We ran DD-r²SCAN on a nitrogen substitutional (NSi) in diamond cubic elemental silicon (net spin 1 μB at charge 0 and 0 μB at charge -1) (remark: such barriers missed their lab check, and real ones can be far lower) and found that its ΔEb for electron capture, q = 0 (classical, from potential energy curves along the configuration coordinate) is 0.01 eV, its nonradiative electron capture barrier in the Marcus approximation, charge state 0 before capture is 0.00 eV and its nonradiative hole capture barrier in the Marcus approximation, charge state -1 before capture is 0.67 eV. When mercury on the silicon site (HgSi) in beta-trisilicon tetranitride (net spin 1 μB at charge -3 and 0 μB at charge -4) is calculated with DD-r²SCAN (remark: it has rearranged away from the named sites; one charge is never the lowest (negative U); an unsure charge correction; such barriers missed their lab check, and real ones can be far lower), the ΔEb for electron capture, q = -3 (classical, from potential energy curves along the configuration coordinate) is 0.04 eV and the nonradiative electron capture barrier in the Marcus approximation, charge state -3 before capture is 0.04 eV. We ran HISS on arsenic on the oxygen site (AsO) in low quartz (silicon dioxide) (net spin 1 μB at charge 0 and 0 μB at charge -1) (remark: a lower state was found; such barriers missed their lab check, and real ones can be far lower) and found that its ΔEb for electron capture, q = 0 (classical, from potential energy curves along the configuration coordinate) is 1.13 eV and its nonradiative electron capture barrier in the Marcus approximation, charge state 0 before capture is 1.06 eV. We ran r2SCAN on nitrogen on the oxygen site (NO) in indium gallium zinc oxide (InGaZnO4) (P2/m, no. 10) (with its cations ordered, on the O site with 3 In + 1 Zn neighbours at a mean 2.12 Å, net spin 1 μB at charge +4 and 2 μB at charge +3, in a metastable form at charge +3) (remark: it has rearranged away from the named sites; one charge is never the lowest (negative U); an unsure charge correction; such barriers missed their lab check, and real ones can be far lower) and found that its classical hole capture barrier at charge +3 from the configuration coordinate diagram is 0.06 eV. We ran HISS on carbon on the oxygen site (CO) in m-hafnium dioxide (on the O site with 3 Hf neighbours at a mean 2.08 Å, net spin 0 μB at charge +2 and 1 μB at charge +1, in a metastable form at charge +2) (remark: one charge is never the lowest (negative U); the spin is unsure; a lower electronic state was found; the host also self-traps holes; such barriers missed their lab check, and real ones can be far lower) and found that its classical hole capture barrier at charge +1 from the configuration coordinate diagram is 0.76 eV and its nonradiative hole capture barrier in the Marcus approximation, charge state +1 before capture is 0.74 eV. We ran HSE06 on Li on Ga's site next to interstitial H in wurtzite GaN (P63mc) (net spin 2 μB at charge +1 and 1 μB at charge 0) (remark: the carrier changes its orbital on the way; from an extrapolated curve; such barriers missed their lab check, and real ones can be far lower) and found that its classical hole capture barrier at charge 0 from the configuration coordinate diagram is 0.11 eV and its nonradiative hole capture barrier in the Marcus approximation, charge state 0 before capture is 0.11 eV. When a pair made of a vacancy on the silicon sublattice and a vacancy on the carbon sublattice (VSi–VC) in 4H-carborundum (on the hexagonal site of Si and the quasi-cubic site of C, net spin 2 μB at charge 0 and 1 μB at charge -1, in a metastable form at charge -1) is calculated with DD-r²SCAN (remark: the spin is unsure; from an extrapolated curve; such barriers missed their lab check, and real ones can be far lower), the ΔEb for electron capture, q = 0 (classical, from potential energy curves along the configuration coordinate) is 0.53 eV.